Simulation summary

Al$_5$CuRh$_4$(101) surface [P4/mmm, tetragonal], 11.6 Å thick; HSE06; computed energy gap: 0.00 eV
ZnCuLaMg(110) surface [F$\bar{4}$3m, cubic], 7.3 Å thick; MS-PBEl; computed energy gap: 0.00 eV
TeAsCl [P6$_3$mc, hexagonal], 2D form, 5-layer-thick film; r2SCAN+D3(BJ); computed energy gap: 0.00 eV
AgScTe$_2$ [P2/m, monoclinic]; HSE12s; computed energy gap: 1.19 eV
Li$_2$SnO$_3$ (lithium stannate) [Cmc2$_1$, orthorhombic], (100) surface plane, 5.0 Å thick; HSE06@PBE; computed energy gap: 4.13 eV
Rb2PdSe2 [Immm]; HSE06; computed energy gap: 1.82 eV
Sn$_4$Cu$_2$Pd(10$\bar{1}$1) surface [R$\bar{3}$m, rhombohedral], 7.3 Å thick; r2SCAN; computed energy gap: 0.00 eV
InBiSb$_2$Se$_6$ [Cm, monoclinic], 2D form, 2-layer-thick film; rVV10; computed energy gap: 0.48 eV
Sc$_5$Sb$_4$S(001) surface [I4/mmm, tetragonal], 14.2 Å thick; optB88-vdW; computed energy gap: 0.00 eV
Y4PdNi [C2/c], (001) surface, 10.2 Å film; r2SCAN+rVV10; computed energy gap: 0.00 eV
RhAg$_2$Sc$_3$Ge$_3$ [Amm2, orthorhombic]; optB86b-vdW; computed energy gap: 0.00 eV
PtMoTa$_2$ [P4/mmm, tetragonal]; HSEsol; computed energy gap: 0.00 eV